Computed values

When Zr incorporated on the La sublattice in LaPd2Ge2 (I4/mmm, no. 139) (1 in 5) is calculated with rVV10, the density of states within about 0.4 eV of the Fermi energy is 0.553 states/eV per atom. We ran PBEsol on SrPb3 (Pm-3m, no. 221) (remark: doubtful) and found that its density of states within about 0.4 eV of the Fermi energy is 0.503 states/eV per atom. We ran PBE on CoCuSi4(11-20) (R-3m, no. 166) (5.8 Å film) and found that its density of states within about 0.2 eV of the Fermi energy is 0.511 states/eV per atom. We ran optB88-vdW on Hf2ZrS4Se2 (Cm, no. 8) and found that its highest Γ-point phonon frequency of the simulation cell is 314.1 cm⁻¹. We ran LDA on W4BO(100) (I-4m2, no. 119) (6.5 Å film) and found that its work function φ is 4.81 eV. We ran r2SCAN on a neutral vacancy on the C sublattice (site 1 of 2) in Si5C2Ge3 (Cm, no. 8) (30-atom cell) and found that its avg. 1NN radial relaxation around the defect (+ outward, − inward) is -0.060 Å and its largest atomic shift in the host crystal is 0.844 Å. When CaYAsS(110) (P4/mmm, no. 123) (8.5 Å film) is calculated with revPBE, the IP is 3.83 eV. We ran PET-OMAD-S (machine-learned potential) on Ba3SrAg8As8 (I4/mmm, no. 139) and found that its V/N is 22.4 Å³/atom. When the (110) surface of chalcopyrite AgGaS2 (I-42d) (6.1 Å film) is calculated with HSE06+D3(BJ)-ATM, the electron affinity (EA) is 3.74 eV. When lanthanum yttrium oxide(11-20) (P3m1, no. 156) (7.6 Å film) is calculated with HSE06@PBE, the IP is 5.37 eV. We ran PBE+D3(BJ) on a neutral vacancy on the Se sublattice (site 3 of 3) in W2SSe3 (P-3m1, no. 164) (36-atom cell) and found that its theoretical largest Eg near the Fermi energy is 0.417 eV and its theoretical ε(lowest unoccupied) − ε(highest occupied) is 0.105 eV. We ran PBEsol on CoNi2Al3(100) (Cmmm, no. 65) (6.1 Å film) and found that its work function φ is 4.88 eV. We ran PBEsol on silicon carbide(10-10) (P63/mmc, no. 194) (5.0 Å film) and found that its electron affinity (EA) is 5.83 eV. When SiC (4H, P63mc) is measured, the electron affinity is 3.1 eV. We ran optB86b-vdW on a freestanding sheet of zirconium triselenide (P21/m, no. 11) (1 layer) and found that its IP is 5.34 eV. We ran PBE on SrGa2H2(11-20) (P-3m1, no. 164) (4.4 Å film) and found that its theoretical min. direct gap is 0.426 eV. When Sn incorporated on the Si sublattice (site 5 of 5) in Co4NiSi10 (R-3m, no. 166) (3.33% Sn) is calculated with PBEsol, the density of states within about 0.4 eV of the Fermi energy is 0.269 states/eV per atom. We ran PBE+D3 on Sr incorporated on the K sublattice (10-fold site) in K4HgP2 (R-3m, no. 166) (1 in 16) (remark: doubtful) and found that its substitution energy is -0.40 eV. When a neutral vacancy on the Ni sublattice (6-fold site) in ZrNi5 (F-43m, no. 216) (24-atom cell) is calculated with LDA (remark: doubtful), the density of states within about 0.4 eV of the Fermi energy is 1.113 states/eV per atom, the spin polarization P close to the Fermi level is -2.70 % and the net magnetic moment of the simulation cell (spin only) is 0.382 μB. When MgZnO2 (Pmn21, no. 31) is calculated with HSE06@PBE, the theoretical band gap is 3.66 eV. Experimentally, Mg0.5Zn0.5O (alloy) has a band gap of 4.5 eV (film). We ran PBE on Sb incorporated on the Al sublattice in YRu3Al2 (P6/mmm, no. 191) (1 in 12) (remark: doubtful: the average over energy may be far from the value at the Fermi level itself, and can even change the other way) and found that its density of states within about 0.4 eV of the Fermi energy is 1.094 states/eV per atom. We ran LAK on a neutral vacancy on the O sublattice in lead metasilicate (Pm-3m, no. 221) (40-atom cell, from the pure elements) (remark: doubtful: it includes the strain energy of another functional's geometry) and found that its E_f is 5.60 eV. We ran PET-OMat-S (machine-learned potential) on Sn4HfGe3N8 (Pm, no. 6) and found that its formation energy is -0.15 eV per atom. We ran PBEsol on a (0001)-oriented film of tungsten disilicide (about 9 Å thick, with Ta for the outermost W) and found that its mean nearest-neighbor separation is 2.535 Å, its z_max − z_min of the atomic positions is 6.718 Å and its minimum distance d_min from a substitution site to any atom in the rest of the slab is 2.512 Å. We ran r2SCAN+rVV10 on the (010) surface of W3GeSi5 (Fmm2) (20.7 Å film) (remark: doubtful: it includes the strain energy of another functional's geometry) and found that its surface formation energy is 2.77 J/m². When BaIr2P2 (I4/mmm, no. 139) is calculated with PBEsol, the density of states within about 0.4 eV of the Fermi energy is 0.462 states/eV per atom. We ran LDA on Ta2Nb4C3(110) (C2/m, no. 12) (11.9 Å film) and found that its mean nearest-neighbor separation is 2.120 Å, its slab thickness between the outermost nuclei is 10.79 Å and its minimum distance between any two atoms is 2.040 Å. When Sb incorporated on the Pb sublattice (next to 13 Li and 1 Pb) in Li7Pb2 (Cmmm, no. 65) (1 in 8) is calculated with PBE, the substitution energy is -1.07 eV. We ran revPBE+D3(BJ) on 2H-germanium carbide(10-10) (8.4 Å film, hydrogen-capped) and found that its IP is 4.40 eV. We ran PBEsol on calcium fluoride(111) (Fm-3m, no. 225) (6.3 Å film) and found that its surface formation energy is 0.41 J/m². In experiments on it, the surface energy is 0.45 J/m² (single crystal, (111) face, low temperature, cleavage). We ran MACE-MPA-0+D3(BJ) (machine-learned potential) on the (010) surface of fergusonite LaNbO4 (C2/c) (11.4 Å film) and found that its surface formation energy is 1.17 J/m². We ran PBE on a (110)-oriented film of CoTi (about 8 Å thick, with Pt for the outermost Ti) and found that its net magnetization is 0.54 Bohr magnetons per atom. When CsRbO2 (Imm2) is calculated with PBEsol, the transverse acoustic velocity vT in polycrystalline form is 1.096 km/s and the elastic Debye temperature θD is 129.0 K.